HSE06 on r2SCAN geometries run on reduced-density amorphous InGaZnO4 (ρ = 5.24 g cm⁻³), Zn atom (bonded to 4 O; 2.78 Å from the defect) at interstitial H (charge -1; as a hydroxyl; nearest metals Ga at 2.4 Å, Zn at 2.8 Å, In at 2.9 Å, Ga at 3.0 Å and Ga at 3.2 Å) (remark: such values missed their lab check; a learned potential made the glass; it may ionize in a larger cell; metals trap two of the electrons, and in HSE06 such forms are almost never as stable as charge +1; includes a lasting rearrangement of the glass) finished: quadrupole coupling C_Q of ⁶⁷Zn = -34.8 MHz